## Co₄Zr₃Ge₄ in C2/m, point defect Ni(Co), 1 in 12
DFT (PBEsol) results
remark: doubtful: it relaxed to a cell whose proportions differ from the given one's by over 8%
substitution energy: -0.3 eV

## AgCo2NiF8, (010) film, about 10 Å thick (on the ordered crystal's own axes), with Br for the outermost F
DFT (r2SCAN) results
net magnetization: 0.7 μB/atom

## In5AlAs6 in R3, neutral As vacancy (site 4 of 4), 48-atom cell
hybrid DFT (HSE06) results
calculated widest DOS gap near the Fermi level E_F: 1.240 eV
calculated gap between the highest occupied and lowest unoccupied levels: 0.000 eV

## Al₂Cs₂P₂S in C2/m
r²SCAN+SOC results
heat of formation: -1.0 eV/atom

## AlCrSe₃ in Cmc2₁, 2D sheet, 2 layers
hybrid DFT (HSE06) results
ionisation energy: 6.3 eV

## Co₃Fe in R3̄m
DFT (r2SCAN) results
net magnetization: 2.1 μB/atom

## Bi₄Y₃Ca in P2/c, (010) slab, 8.8 Å film
optB88-vdW results
remark: doubtful: it includes the strain energy of another functional's geometry
surface energy per unit area: 0.8 J/m²

## VCu₂AgSe₄ in P4̄2m, neutral point defect Ag(V), 32-atom cell
optB88-vdW results
remark: doubtful: the moment doesn't fit the electron count, so bands are partly filled on this k-mesh
total magnetization of the cell: 0.962 Bohr magnetons
largest atomic spin magnetic moment: 0.126 Bohr magnetons

## Mn₂AgAsTe₄ in I4̄2m
DFT (PBEsol) results
remark: not the ground state
cell volume per atom: 31 Å³/atom

## In₂TlN₃O₆ in C2
DFT (r2SCAN) results
mass per unit volume: 4.987 g/cc
average distance from each atom to its closest neighbor: 1.634 angstrom
unit cell dimension a: 9.487 angstrom
unit-cell edge length b: 5.564 angstrom
unit cell dimension c: 7.218 angstrom
angle between the a and c axes of the conventional cell: 90.53 deg

## Co₇Nb in Fm3̄m, neutral point defect Co(Nb), 32-atom cell
DFT (PBEsol) results
average outward relaxation of the first-neighbor shell around the defect: -0.073 angstrom
largest host-atom relaxation distance: 0.073 angstrom

## TlFe₂Se₂ in I4/mmm, (100) slab, 7.2 Å film
PBEsol+DMFT results
largest lasting magnetic moment of any d shell in the paramagnetic regime: 2.599 Bohr magnetons
largest unscreened (instantaneous) d-shell local moment: 2.796 Bohr magnetons